Calculated properties

* CeH2P2O6 (space group P-3m1), two-dimensional structure, 3-layer: rVV10 ionization potential (IP) 6.71 eV